compound, symmetry, case, functional, HSE06 ionisation potential (IP) [eV], HSE06 electron affinity of the most stable surface [eV]
orthorhombic gallium antimonate, Cmmm, (010) facet, "HSE06, with the vacuum from r²SCAN+rVV10", 9.09, 6.41